O-site Cl dopant in amorphous InGaZnO (In/Ga/Zn = 1/3/2) / HISS (remark: a learned potential made the glass; not checked against measurements; a lower hop is often missed; one hop doesn't show how mobile it is) / standard deviation over sites of the lowest single-hop barrier (charge +1, Cl moves to another place) 0.80 eV
SiGe (F-43m) with V replacing 3.12% of the Ge atoms (7.3×10²⁰ cm⁻³), ordered alloy, periodic array of neutral dopants, at the undoped r2SCAN lattice, no spin-orbit coupling / LAK on r²SCAN geometries (remark: the same calculation in HSE06 missed its lab check; the mass is rough, as the band is strongly mixed) / optical effective mass of the holes 0.481 m_e / unscreened plasma energy 1.45 eV
La-doped polar orthorhombic HfO2 (Pca2₁) with La on 6.25% of cation sites and charge-compensating vacancies on 1.56% of O sites, (111) film at -3% biaxial strain, one quasi-random Hf30La2O63 cell, uniform polarization reversal with oxygen crossing the cation planes, through Pbcm / DFT (r2SCAN) (remark: not checked against measurements) / switching barrier 145.5 meV per formula unit / energy of the reversed state relative to the start, with the dopants left in place 18.1 meV per formula unit / spontaneous polarization (half the charge switched along c) 65.8 μC/cm²
CH3CH2I on CH2CHCHCH2/Ru(0001) at a precoverage of 2.0 CH2CHCHCH2/nm², 1.02 nm² cell / RPBE//rev-vdW-DF2 (remark: the same calculation in rev-vdW-DF2 missed its lab check on clean surfaces) / adsorption energy (negative if bound) -0.12 eV / change in adsorption energy from the clean surface (positive if weaker) 0.33 eV
amorphous InGaZnO4 cooled from the melt at 270 K/ps, O atom (neighbours Ga at 1.84 Å (which has 4 O), Zn at 1.99 Å (4 O), Zn at 2.04 Å (4 O); 1.84 Å from the defect) at an O vacancy with one H 4.0 Å away (charge +1; as H on metal; the missing O was bonded to 1 In and 2 Zn; the metals nearest to the vacant site are Zn at 1.8 Å, In at 2.2 Å, Zn at 2.3 Å, In at 2.8 Å and Ga at 3.1 Å) / LAK on r²SCAN geometries (remark: such values missed their lab check; a learned potential made the glass; includes a lasting rearrangement of the glass; the sign means little, as η is near 1) / quadrupole coupling C_Q of ¹⁷O 2.62 MHz / field-gradient asymmetry η 0.91
tetragonal (P42/nmc) ZrO2:Al,Cl with Al at a cation-site fraction of 6.25% and Cl at an anion-site fraction of 3.12%, stress-free, one quasi-random Zr30Al2O62Cl2 cell / DFT (LDA) (remark: not checked against measurements) / mean optical permittivity 5.48
MgAl2O4 spinel [Fd-3m], Nb on Mg's site / DD-RSH-CAM (remark: less sure for a partly filled d or f shell; a charge may not be stable; the host's gap may be too wide) / transition level above valence band (0/-1) 8.61 eV / transition level below conduction band (0/-1) 0.63 eV / transition level above valence band (-1/-2) 8.63 eV / transition level below conduction band (-1/-2) 0.60 eV / transition level above valence band (-2/-3) 9.23 eV / transition level below conduction band (-2/-3) 0.00 eV
NiAl (nickel monoaluminide) [Pm-3m, cubic], Re randomly substituted for Ni, 11.8 per 100 lattice sites, or 24% of the Ni sites / r²SCAN on PBEsol geometries / density of states at the Fermi level 0.45 states/(eV atom)
isolated C adatom on Hf(0001) / DFT (PBEsol) / distance to the nearest Hf atom (at the easiest hop's saddle) 2.07 Å / height above the clean surface's outermost atom (at the easiest hop's saddle) 0.83 Å / magnitude of its Hirshfeld spin moment (at the easiest hop's saddle) 0.00 μB
gaseous CoCp(NH3), name: ammine(cyclopentadienyl)cobalt / binary-encounter-Bethe (BEB) theory on G0W0 levels//ωB97X-D3(BJ) (remark: not checked against measurements) / total electron-impact ionization cross section at 50 eV 20.6 Å² / total electron-impact ionization cross section at 70 eV 21.9 Å² / total electron-impact ionization cross section at 100 eV 21.6 Å² / total electron-impact ionization cross section at 200 eV 17.9 Å² / total electron-impact ionization cross section at 500 eV 11.1 Å² / total electron-impact ionization cross section at 1000 eV 6.89 Å²
ZrSi2 (zirconium disilicide) [Cmcm, orthorhombic], Pd diffusion via vacancies, on Si's site, paired with a vacancy of Si, axes c < a < b, rich limits set by the pure elements or spontaneous vacancies, ignoring other compounds / optB86b-vdW on r²SCAN geometries (remark: the same calculation in r2SCAN missed its lab check; diffusion in real samples may be far faster) / activation energy of diffusion with equilibrium vacancies (Zr-rich) 1.59 eV / activation energy of diffusion with equilibrium vacancies (Si-rich) 2.59 eV
dissociation of adsorbed cyclo[CH(SiI3)CHCHCHCH] into adsorbed cyclo[CH(SiI2)CHCHCHCH] and adsorbed I on the Ni/Si-terminated NiSi(010) slab (axis convention b < a < c) / r²SCAN+rVV10//rev-vdW-DF2 (remark: the same calculation in rev-vdW-DF2 missed its lab check) / activation barrier from the adsorbed reactant 0.52 eV / energy of the transition state relative to the gas-phase reactant -2.46 eV